Simulation summary

monoclinic TiAu$_4$ [C2/m, no. 12] | rMS-RPBEl (remark: doubtful: it includes the strain energy of another functional's geometry) | total energy with respect to the I4/m structure: 51.18 meV per atom